According to harmonic transition-state theory on optB88-vdW//rev-vdW-DF2, the reaction Ru(C6H6)(tmm)* + O* → Ru(cyclo[CCHCHCHCHCH])(tmm)* + OH* on Ru(0001) (tmm: trimethylenemethane) (remark: the same calculation in rev-vdW-DF2 missed its lab check on barriers) has a log10 of the forward reaction rate per site in s⁻¹ at unit coverages and 200 °C of -3.2, a log10 of the forward reaction rate per site in s⁻¹ at unit coverages and 300 °C of -0.4, a log10 of the forward reaction rate per site in s⁻¹ at unit coverages and 400 °C of 1.5 and a log10 of the reverse rate constant in s⁻¹ at 300 °C, per site at unit coverages of -19.7.